NiCo2O4 in I4_1/amd, Au incorporated on the Ni sublattice (Au_{Ni}), 1 of 4 replaced | DFT-LDA | density of states within about 0.4 eV of the Fermi level 0.728 states/eV per atom | spin polarisation near the Fermi level -38.41 % | net spin moment of the cell 7.166 μB | largest spin moment on one atom 1.190 μB
Pt5Au in P4/mmm, Ga incorporated on the Pt sublattice (Ga_{Pt}) (site 3 of 3), 1 of 20 replaced | DFT-LDA (remark: doubtful: it includes the strain energy of another functional's geometry) | substitution energy -1.7 eV
Cu4Te2S in P21/m | AM05 | density of states within about 0.4 eV of the Fermi level 0.475 states/eV per atom
Ba2Pd4GaSb3 in P-4m2, neutral vacant Sb site (Va_{Sb}) (4-fold site), periodic cell with 30 atoms | r2SCAN meta-GGA | density of states within about 0.4 eV of the Fermi level 0.560 states/eV per atom
Si7C in I-42m, neutral vacant Si site (Va_{Si}) (site 1 of 3), 32-site supercell, μ_Si at the Si-rich limit | SCAN (remark: doubtful: it includes the strain energy of another functional's geometry) | formation energy 3.7 eV
FeCo3Pd2 in P3m1 | GGA-PBEsol (remark: without LO-TO splitting) | highest zone-center phonon 305 cm-1
Ga5PAs3Sb in Imm2 | DFT-LDA | formation energy -0.3 eV/atom
ZnSnAsSb(010) slab in Cc, d_slab = 8.6 Å | HISS+SOC | calculated band gap 1.0 eV
InTiF5(010) slab in Imm2, d_slab = 8.9 Å | GGA-PBEsol | electron affinity 5.1 eV
NaCa3Bi2H in Immm, (100) surface, 11.5 Å film | PET-OMAD-S (machine-learned potential) | surface energy 0.8 J/m2
PtTa2S6 in C2/m | r2SCAN meta-GGA | density of states within about 0.4 eV of the Fermi level 0.099 states/eV per atom
V2SnO6(11-20) slab in P-31m, d_slab = 9.7 Å | r2SCAN meta-GGA (remark: doubtful: the run may have ended in a false, metastable or unconverged electronic or spin state) | ionization potential 5.9 eV